Calculated properties

Ga$_4$AsP$_3$ (P$\bar{4}$3m) / GW (G₀W₀@r2SCAN) / calculated smallest direct gap 2.09 eV / quasiparticle renormalization factor Z at the VBM 0.78 / CBM quasiparticle weight Z 0.80 / calculated E$_g$ (with SOC) 2.04 eV / calculated lowest direct energy gap with spin–orbit effects 2.04 eV [experiment: GaP0.75As0.25 (alloy, F-43m): band gap 2.12 eV (300 K, indirect, single-crystal epitaxial film, optical measurement)]
monoclinic K3IrCl7 (Cm) / r2SCAN+rVV10 / calculated smallest direct gap 0.33 eV
Li4Np3S8 (R-3m) / HSE06 / calculated smallest direct gap 2.44 eV
EuTi(PO4)2 (C2) / HSE06 / calculated smallest direct gap 0.19 eV